Computed values

Stillinger-Weber (force field) gives the cadmium zinc sulfide CdZn4S5 (space group R3m) (uniaxially strained by +2.25% along [0001], zero transverse strain) a strain energy Es of 3.507 meV/atom and a σ_uniaxial (tensile > 0) of 2.268 GPa.